{"formula": "4H-carborundum", "case": "Hg incorporated on the Si sublattice (HgSi), energetically preferred configuration in each charge state", "xc": "HSE", "remark": "not checked against measurements", "relaxation volume in charge state -2 with the Fermi level at the valence band maximum [Å³]": 12.1, "relaxation volume for q = -2, EF at the CBM [Å³]": 11.4, "dE_f/dε_∥ ((001) biaxial strain, tension positive, charge state -2, EF = E_VBM) [meV/%]": -247, "rate of change of formation energy with axial tensile strain, stress applied along [100] only, charge -2, electron chemical potential at the valence band maximum [meV/%]": -98}
{"formula": "hexagonal CaCuBi", "sg": "P63/mmc, #194", "case": "r2SCAN-optimized geometry", "xc": "LAK + Boltzmann transport with a constant mean free path", "remark": "the same calculation in r2SCAN missed its lab check; without dispersion, so weakly bound layers or chains may lie too far apart; its Fermi surface is small, so slight doping could change this greatly; it has a gap, or nearly one, in some functional, so may be no metal; the mean Hall coefficient's sign depends on the scattering that is assumed; so anisotropic that a polycrystal's value can lie far from the mean", "295 K ordinary Hall coeff. (low field, B along a, − for electrons, + for holes) [×10⁻¹⁰ m³/C]": -196, "ordinary Hall resistivity per unit field ρH/B at 295 K for weak B along c (negative for electron-like conduction) [×10⁻¹⁰ m³/C]": 414, "direction-averaged ordinary low-field Hall coefficient RH at 295 K (negative for electrons) [×10⁻¹⁰ m³/C]": 7.27}
{"formula": "alpha-quartz silicon(IV) oxide", "sg": "P3221, #154", "case": "Fe incorporated on the Si sublattice (FeSi), μ_tot(q = -1) = 5 μB, μ_tot(q = -2) = 4 μB", "xc": "DD-r2SCAN", "remark": "such values missed their lab check", "PL band width W(0 K) for hole capture by the -2 state [eV]": 0.66}
{"formula": "(In, Ta) co-doped anatase TiO2 (1 In_Ti + 1 Ta_Ti in 8 f.u.)", "case": "lowest-energy config. found, stress σ = 0, s.g. P2, ideal anatase axes a ≤ b", "xc": "GGA-PBEsol", "remark": "not checked against measurements; functionals disagree on whether it's polar; its symmetry isn't settled; includes local shifts around the defects", "average polar displacement of Ti along a [angstrom]": 0.007, "average Ti polar off-centering along b [angstrom]": 0.007, "average polar shift of Ti in the c direction [angstrom]": 0.000}
{"formula": "amorphous oxide with a metal composition of In:Ga:Zn = 2:1:2", "case": "O atom (neighbours Zn at 1.93 Å (which has 4 O), In at 2.09 Å (5 O), In at 2.14 Å (6 O); 2.01 Å from the defect) at an O vacancy (charge +2; the missing O was bonded to 2 In and 2 Zn; nearest metals Zn at 1.8 Å, In at 2.3 Å, Zn at 2.9 Å, In at 2.9 Å and Zn at 3.2 Å), convolved with a 1 eV broadening function, energies calibrated on the observed peak of ZnO", "xc": "LAK with a full core hole on r2SCAN geometries", "remark": "such values missed their lab check; a learned potential made the glass", "photon energy at which the O K-edge absorption cross section first reaches 0.25 Mb [eV]": 530.81, "O K-edge XAS centroid (528–548 eV) [eV]": 538.20, "E_peak (O K-edge XAS, peak 1 of 6) [eV]": 531.8, "energy of the 2nd of 6 maxima in the oxygen K-edge X-ray absorption spectrum [eV]": 533.8, "E_peak (O K-edge absorption, peak 3 of 6) [eV]": 537.5, "energy position of peak 4 of 6 in the O K-edge X-ray absorption near-edge structure [eV]": 539.2}
{"formula": "bixbyite diindium trioxide", "sg": "Ia-3, #206", "case": "N incorporated on the O sublattice (NO), 1 × 10²⁰ defects per cm³ in the +3 charge state, 2 unpaired spins each, nitrogen displaced from the lattice site on relaxation, excluding scattering by free carriers", "xc": "PBEsol (partly with r2SCAN force constants) + T-matrix and Boltzmann transport", "remark": "the same calculation in r2SCAN missed its lab check on dopants that give free carriers; the defect's scattering is probably a little low; leaves out scattering by the defect's spin or reorientation; rough, as an atom is too loosely held to be harmonic", "lattice thermal conductivity κL at 300 K including only the force-constant perturbation of the defect [W m-1 K-1]": 7.47}
{"formula": "decomposition of adsorbed Al(CH3CH(CH2)CH3)F2 to adsorbed AlF2 and CH3CH(CH2)CH3 on aluminum-terminated RuAl(100)", "xc": "harmonic transition-state theory on rev-vdW-DF2", "remark": "this method missed its lab check on barriers", "log10(k1/s⁻¹), forward step, T = 200 °C": 1.0, "log10(k1/s⁻¹), forward step, T = 300 °C": 3.1, "log10(k1/s⁻¹), forward step, T = 400 °C": 4.6, "common logarithm of the rate constant of the back reaction in s⁻¹ per site, at 300 °C and unit coverages": 8.8, "log10 of the reactive sticking coefficient at 300 °C": 0.0}
{"formula": "Pca2₁ ZrO2 with 12.5% Tm on cation sites, compensated by vacancies on 3.12% of O sites", "case": "cell and ions relaxed to zero stress, single Zr28Tm4O62 SQS cell, single-domain state, 1 along the long axis, 3 along P measured from the fluorite phase", "xc": "LDA", "remark": "not checked against measurements; the polar phase is strongly distorted", "piezoelectric coefficient d31 [pm/V]": 4.0, "piezoelectric coefficient d32 [pm/V]": -3.3, "piezoelectric coefficient d15 [pm/V]": 1.5, "piezoelectric coefficient d24 [pm/V]": 15.6}
{"formula": "short-circuited IrO2(100)/wz-AlN(0001)/IrO2(100) heterostructure with each electrode terminated by its O plane", "case": "tFE = 8 cation layers, rutile IrO2 strained to the FE lattice, monodomain", "xc": "TASK on r2SCAN+rVV10 geometries", "remark": "not checked against measurements; an electrode reconstructed; an interface reacted", "E⊥ in the film (normal to the film plane, negative if opposing P) [MV/cm]": -1.7}
{"formula": "free-standing monolayer TiS3", "xc": "rev-vdW-DF2", "remark": "such values missed their lab check", "absolute valence band edge energy on the vacuum scale [eV]": -5.58}
{"formula": "cyclo[C(CCH3)CCHCHCH]* → cyclo[C(CCH2)CCHCHCH]* + H* on Ni/Si-terminated NiSi(111)", "xc": "harmonic transition-state theory on optB88-vdW//rev-vdW-DF2", "remark": "the same calculation in rev-vdW-DF2 missed its lab check on barriers", "log10(k1/s⁻¹), forward step, T = 200 °C": 2.7, "log10(k1/s⁻¹), forward step, T = 300 °C": 4.3, "log10(k1/s⁻¹), forward step, T = 400 °C": 5.5, "common logarithm of the rate constant of the back reaction in s⁻¹ per site, at 300 °C and unit coverages": 3.5}
{"formula": "bare Pt(111)", "case": "O atom (bonded to 3 Pt of the surface) of the adsorbed product of the step RuO4 → RuO3* + O*, coverage 0.94 per nm²", "xc": "PBEsol ΔSCF on r2SCAN+rVV10 geometries", "remark": "not checked against measurements; the program warned about the relaxation's electronic state; the product may have lower forms", "O 1s BE shift (after adding the work function of the surface without adsorbates, reference: O attached to Ru in RuO4 vapor) [eV]": -3.30}